When Hf/N-terminated HfN(100) with adsorbed CH₃CCH is calculated with rev-vdW-DF2 (remark: the program warned about an electronic state), the change in zero-point vibrational energy (ZPVE) upon adsorption is 0.02 eV, the net Bader charge of the adsorbate is -1.13 e, the adsorbate-induced work function change, one adsorbate per 1.03 nm² is 0.65 eV and the highest harmonic wavenumber of the adsorbate is 2932 cm⁻¹.
When a 4-atom Al cluster on Ru(0001) (unreacted with the surface) is calculated with r2SCAN+rVV10 (remark: this method missed its lab check; a larger cell may hold a lower, longer shape; the program warned about an electronic state), the energy of the heaped or upright form less the flat-lying form is 1.71 eV.
When the gas-phase reaction Al(CF3)Cl2 → Al(CF3)Cl + Cl is calculated with CCSD(T)//PBE0-D3(BJ) (remark: not checked against measurements), the BDE at 298 K is 483.1 kJ/mol.
We ran HSE06 on r2SCAN+rVV10 geometries on polar orthorhombic (Pca21) HfO2 with Ga on 12.5% of the cation sites and Nb on 12.5% of the cation sites (stress-free, one quasi-random Hf24Ga4Nb4O64 cell, uniform polarization reversal through the tetragonal structure) (remark: not checked against measurements; the tetragonal structure is distorted) and found that its ΔEsw (switching barrier) is 12.4 meV per formula unit.